Simulation summary

With rev-vdW-DF2, we obtain for COOH adsorbed on Ru(0001) precovered with 2.5 acac per nm² (1.59 nm² cell, acac: acetylacetonate) a shortest bond from adsorbate O to surface Ru of 2.20 Å, a shortest bond from adsorbate C to surface Ru of 2.03 Å, a longest O-C bond length within the adsorbate of 1.33 Å and a O-H bond length within the adsorbate of 1.00 Å.